formula & space group & system & method & remark & result \\
\hline
hexagonal Pd$_{2}$Si (palladium silicide) & P-62m, No. 189 & H trapped at a vacancy of Pd, the lowest of the inequivalent Pd sites & DFT-r2SCAN & not checked against measurements & log10 of the vacancy-to-host-atom ratio at which half of the hydrogen is trapped at 100 °C -4.6; log10 of the vacancy-to-host-atom ratio at which half of the hydrogen is trapped at 400 °C -2.3; log10 of the vacancy-to-host-atom ratio at which half of the hydrogen is trapped at 800 °C -1.2 \\
F occupying the oxygen site in amorphous 1:1:2 In-Ga-Zn oxide & - & at an O site originally bonded to Ga at 1.86 Å, Ga at 1.88 Å, Zn at 1.99 Å & DFT-HSE06 & a learned potential made the glass; not checked against measurements; one site in one model & energy of the oxygen vacancy filling reaction with half a molecule of F$_{2}$ (defect charge 0 unfilled and +1 filled, Fermi level at the conduction band minimum, negative if favoured) -4.44 eV; energy of the oxygen vacancy filling reaction with half a molecule of F$_{2}$ (defect charge +2 unfilled and +1 filled, Fermi level at the conduction band minimum, negative if favoured) -5.12 eV \\
Ge(100)-(2×1), with one H on each dimer atom & - & etch step (*Ge)2(*GeH)GeH + HBr(g) → (*Ge)2(*GeH)GeBr + H2(g) (HBr replacing H), 1.28 nm² cell & RPBE//r2SCAN+rVV10 & r2SCAN+rVV10 missed its lab check on barriers; a lower path may exist & forward barrier from the adsorbed state 0.99 eV; relative TS energy (separated reactants = 0) 1.17 eV; E$_{a}$,rev (from adsorbed products) 1.76 eV; overall energy barrier (largest increase from any state to a subsequent one, including desorption) 1.17 eV \\
single Cu interstitial in borosilicate glass containing four B per 15 Si atoms & - & charge +2, Fermi level at mid-gap, mean over cells' lowest sites & HSE06 on r2SCAN geometries & not checked against measurements; the glass is a bond-switching model & solution energy with a gas-phase Cu atom as reference 1.30 eV \\
AlClF2 adsorbed on Al-terminated Al3Ti(110) & - & - & detailed balance with unit sticking on RPBE//rev-vdW-DF2 & the same calculation in rev-vdW-DF2 missed its lab check on binding energies & log10 k$_{des}$ (s⁻¹) at 200 °C 1.7; log10 k$_{des}$ (s⁻¹) at 300 °C 4.3; log10 k$_{des}$ (s⁻¹) at 400 °C 6.1 \\
decomposition of chemisorbed or physisorbed CH$_{2}$OH to surface-bound HCHO and H on N/Ti-terminated TiN(100) & - & - & rev-vdW-DF2 & - & d(O–H) at the transition state for the bond being cleaved 1.29 Å; magnitude of the TS imaginary frequency with the slab atoms held fixed 976 cm^-1; net Bader charge of the adsorbate at the transition state -0.55 e; ΔE$_{ZPE}$‡ for the forward reaction -0.12 eV \\
antipolar orthorhombic (Pbca) HfO2 with Ce on 6.25% of the cation sites, with the dopants filling adjacent cation planes in turn, normal to the polar phase's c axis & - & stress-free, Hf30Ce2O64 cell & DFT-r2SCAN & not checked against measurements & energy difference from the polar Pca2_1 phase, E − E(Pca2_1) -12.8 meV per formula unit \\
hexagonal GaN (gallium nitride) & P6$_{3}$mc, No. 186 & interstitial Mg at the threading screw (c-type) dislocation, Burgers vector [0001], line along [0001], lowest core structure found, one defect per 10.4 Å of line & DFT-r2SCAN & - & shortest bond length of Mg at the dislocation core in the 0 charge state 1.98 Å; q_Löwdin(Mg) at the dislocation core, defect charge q = 0 1.67 e; distance of the lowest-energy site from the dislocation core centre, charge state 0 2.3 Å; excess Voronoi volume of its most stable site in the clean dislocation core, for charge state 0 0.6 % \\